Computed values

Crystal & Space group & Method & Result \\
\hline
monoclinic Na2CuF4 & P21/c, #14 & DFT-r2SCAN & elastic modulus c46 6.6 GPa \\
WPO5 & P212121 & r²SCAN+U & elastic modulus c44 43.0 GPa; elastic modulus c55 55.6 GPa; elastic modulus c66 38.4 GPa \\
tetragonal ZnAl8 & I4/mmm, #139 & DFT-r2SCAN & elastic modulus c11 156 GPa; elastic modulus c12 63.4 GPa; elastic modulus c13 59.7 GPa; elastic modulus c33 158 GPa; elastic modulus c44 47.1 GPa; elastic modulus c66 41.3 GPa \\
rhombohedral La4RhAgAu2 & R-3m, #166 & DFT-r2SCAN & elastic modulus c11 79.4 GPa; elastic modulus c12 71.8 GPa; elastic modulus c13 58.3 GPa; elastic modulus c33 99.7 GPa; elastic modulus c44 15.5 GPa; elastic modulus c14 8.3 GPa \\